Q: What does r2SCAN meta-GGA give for Bi3Al5O12 (Ia-3d)?
A: The ε_inf is 4.54, the ionic contribution to the dielectric constant is 30.6, the RI is 2.13, the linear birefringence is 0.000, the normal-incidence reflectivity from ε∞ is 0.130 and the αe is 29.8 Å³ per formula unit.

Task: estimate the r2SCAN meta-GGA result for Sc2Se2S (C2/m).
Answer: ε_inf 7.99, ionic contribution to the dielectric constant 12.3, RI 2.83, linear birefringence 0.148, normal-incidence reflectivity from ε∞ 0.228 and αe 19.8 Å³ per formula unit

Task: estimate the HSE06 hybrid DFT result for CsSb2F7 (C2/c).
Answer: ε_inf 2.46, RI 1.57, linear birefringence 0.058, normal-incidence reflectivity from ε∞ 0.049 and αe 14.3 Å³ per formula unit

Task: estimate the r²SCAN and HSE06 result for Eu2SiS4 (P21/m) (remark: has imaginary modes).
Answer: ε_inf 4.96, RI 2.23, linear birefringence 0.046, normal-incidence reflectivity from ε∞ 0.145, αe 22.5 Å³ per formula unit and frequency of the highest polar LO mode 571 cm⁻¹

Task: estimate the r2SCAN meta-GGA result for β-CdUO4.
Answer: ε_inf 4.86, ionic contribution to the dielectric constant 9.23, RI 2.21, linear birefringence 0.459, normal-incidence reflectivity from ε∞ 0.141 and αe 11.5 Å³ per formula unit

Task: estimate the HSE06 hybrid DFT result for NiNbO4 (P2/c).
Answer: ε_inf 7.33, RI 2.71, linear birefringence 0.471, normal-incidence reflectivity from ε∞ 0.212 and αe 10.1 Å³ per formula unit

Task: estimate the r²SCAN and r²SCAN+rVV10 result for Ag2InAlSe4 (I-4).
Answer: ε_inf 6.99, ionic contribution to the dielectric constant 2.63, RI 2.64, linear birefringence 0.025, normal-incidence reflectivity from ε∞ 0.204 and αe 33.0 Å³ per formula unit

Task: estimate the HSE06 hybrid DFT result for AgHgVO4 (C2).
Answer: ε_inf 4.52, RI 2.13, linear birefringence 0.109, normal-incidence reflectivity from ε∞ 0.130 and αe 12.8 Å³ per formula unit

Task: estimate the HSE06 hybrid DFT result for MnWO3 (R-3).
Answer: ε_inf 9.12, RI 3.02, linear birefringence 1.131, normal-incidence reflectivity from ε∞ 0.252 and αe 10.3 Å³ per formula unit

Task: estimate the HSE06 hybrid DFT result for AsTeS2 (P1).
Answer: ε_inf 7.00, RI 2.65, linear birefringence 0.613, normal-incidence reflectivity from ε∞ 0.204 and αe 18.5 Å³ per formula unit

Task: estimate the r²SCAN and r²SCAN+rVV10 result for Ca(H2PO4)2·H2O (P-1).
Answer: ε_inf 2.35, ionic contribution to the dielectric constant 3.29, RI 1.53, linear birefringence 0.046, normal-incidence reflectivity from ε∞ 0.044 and αe 13.6 Å³ per formula unit
Experiment gives Ca(H2PO4)2·H2O (P-1) a refractive index of 1.5292.

Q: What does r2SCAN meta-GGA give for Ag2BeGeSe4 (I-4)?
A: The ε_inf is 8.03, the ionic contribution to the dielectric constant is 2.61, the RI is 2.83, the linear birefringence is 0.034, the normal-incidence reflectivity from ε∞ is 0.229 and the αe is 30.8 Å³ per formula unit.

Q: What does r²SCAN and HSE06 give for Gd2Si2O7 (P21/c)?
A: The ε_inf is 3.35, the ionic contribution to the dielectric constant is 9.71, the RI is 1.83, the linear birefringence is 0.029, the normal-incidence reflectivity from ε∞ is 0.086 and the αe is 13.7 Å³ per formula unit.

Task: estimate the HSE06 hybrid DFT result for PdGeO4 (C2/m).
Answer: ε_inf 5.47, RI 2.34, linear birefringence 0.902, normal-incidence reflectivity from ε∞ 0.161 and αe 9.45 Å³ per formula unit

Q: What does HSE06 hybrid DFT give for Ca2In2O5 (Pnma)?
A: The ε_inf is 3.65, the RI is 1.91, the linear birefringence is 0.027, the normal-incidence reflectivity from ε∞ is 0.098 and the αe is 14.3 Å³ per formula unit.

Q: What does HSE06 hybrid DFT give for CsNa2Cl3·2H2O (C2/c)?
A: The ε_inf is 2.36, the RI is 1.54, the linear birefringence is 0.033, the normal-incidence reflectivity from ε∞ is 0.045 and the αe is 15.6 Å³ per formula unit.

Q: What does HSE06 hybrid DFT give for La2WN4 (Fddd)?
A: The ε_inf is 6.01, the RI is 2.45, the linear birefringence is 0.074, the normal-incidence reflectivity from ε∞ is 0.177 and the αe is 17.8 Å³ per formula unit.

Q: What does HSE06 hybrid DFT give for Mn2Pd3O8 (C2/m)?
A: The ε_inf is 7.21, the RI is 2.69, the linear birefringence is 0.496, the normal-incidence reflectivity from ε∞ is 0.209 and the αe is 24.6 Å³ per formula unit.

Task: estimate the HSE06 hybrid DFT result for Sr2ScRuO6 (Fm-3m).
Answer: ε_inf 5.20, RI 2.28, linear birefringence 0.000, normal-incidence reflectivity from ε∞ 0.152 and αe 17.7 Å³ per formula unit

Task: estimate the HSE06 hybrid DFT result for Sr2InSbO6 (P21/c).
Answer: ε_inf 3.77, RI 1.94, linear birefringence 0.007, normal-incidence reflectivity from ε∞ 0.102 and αe 15.3 Å³ per formula unit

Task: estimate the r2SCAN meta-GGA result for Cu4P3Se4 (P-1).
Answer: ε_inf 9.76, ionic contribution to the dielectric constant 2.73, RI 3.12, linear birefringence 0.380, normal-incidence reflectivity from ε∞ 0.265 and αe 39.3 Å³ per formula unit

Q: What does r²SCAN and r²SCAN+rVV10 give for Ba2ScAlS5 (Cmc21)?
A: The ε_inf is 5.09, the ionic contribution to the dielectric constant is 7.15, the RI is 2.26, the linear birefringence is 0.099, the normal-incidence reflectivity from ε∞ is 0.149 and the αe is 30.8 Å³ per formula unit.

Q: What does r2SCAN meta-GGA give for cubic CaTiO3 (Pm-3m) (remark: has imaginary modes)?
A: The ε_inf is 5.58, the RI is 2.36, the linear birefringence is 0.000, the normal-incidence reflectivity from ε∞ is 0.164, the αe is 8.25 Å³ per formula unit and the frequency of the highest polar LO mode is 844 cm⁻¹.
As measured, CaTiO3 (Pnma) has an electronic permittivity of 6 (300 K). As measured, CaTiO3 (perovskite, Pnma) has a refractive index of 2.34 (mean index) and a size of the birefringence of 0.017 (at 589 nm).

Task: estimate the HSE06 hybrid DFT result for C8H8Br2CoN4 (I4122).
Answer: ε_inf 3.06, RI 1.75, linear birefringence 0.010, normal-incidence reflectivity from ε∞ 0.074 and αe 26.6 Å³ per formula unit